{"compound": "GaN (P63mc) with Cd on 2.08% of the Ga sites (9.2×10²⁰ cm⁻³)", "system": "periodic array of neutral dopants, at the undoped r2SCAN lattice, no spin-orbit coupling", "method": "TASK on r2SCAN geometries", "remark": "not checked against measurements", "Cd character of the CBM [%]": 1.1, "CBM exchange splitting ΔEex (minority − majority) [eV]": 0.008}